Calculated properties

Calculations on a C atom (in CH3; bonded to 3 H, and to 3 Co of the surface; one of 2 alike) of reacted AlMe3 (split into CH3Al (on Co) and 2 × CH3 (on Co)) on adsorbate-free Co (0001) facet (coverage 1.19 per nm²) with PBEsol ΔSCF on r2SCAN+rVV10 geometries (remark: its lab check passed, but had no case like this; other products may be lower) yield a C 1s BE (vs. EF, one-point calibration to experiment) of 284.01 eV.
Calculations on F on O's site next to Mg on Si's site in α-quartz SiO2 in P3221 (charge -1, C1 symmetry, atom: the defect's F, with 1 Si and 1 Mg as neighbours) with HSE06 at r2SCAN's lattice yield a highest single-atom vibrational wavenumber with all other atoms frozen of 681 1/cm.